Simulation summary

crystal & space group & system & functional & remark & result \\
\hline
RuTi & Pm$\bar{3}$m & Nb impurity, chemical potentials bounded by the elemental phases or spontaneous vacancy formation, competing compounds not considered & PBEsol on r²SCAN geometries & the same calculation in r2SCAN missed its lab check & equilibrium activation energy for diffusion by the Ti vacancy mechanism, relative to its most stable site (Ru-rich limit) 5.04 eV; equilibrium E$_{a}$ for Ti-vacancy-assisted diffusion from the ground-state site, Ti-rich 7.52 eV \\
TiSi & Pnma & Fe impurity, chemical potentials bounded by the elemental phases or spontaneous vacancy formation, competing compounds not considered & DFT (r2SCAN) & this method missed its lab check & equilibrium E$_{a}$ for Ti-vacancy-assisted diffusion from the ground-state site, Ti-rich 8.50 eV; equilibrium activation energy for diffusion by the Ti vacancy mechanism, relative to its most stable site (Si-rich limit) 4.69 eV \\